Calculated properties

CrTiS4 in P2/m, no. 10; r2SCAN+rVV10; volume per atom: 18.9 Å³ per atom